Calculated properties

The band of the bend of OH bonded to Hf and Si (one mode per cell) at the reacting site before the step O-Hf(NEtMe)(OH)2* + H2O → O-Hf(OH)3* + HNEtMe (earlier: Hf(NEtMe)4 binds at O-H and loses NEtMe as HNEtMe, then H2O replaces the grafted group's NEtMe with OH, releasing HNEtMe (twice)) on hydroxylated α-cristobalite SiO₂(101) (single silanols, 4.9 OH/nm²) (1.6 nm² cell) was studied in r²SCAN+rVV10 (remark: such values missed their lab check in r2SCAN+rVV10), where its harmonic frequency ω equals 983 cm-1 and its harmonic wavenumber with deuterium substituted for hydrogen equals 773 cm-1.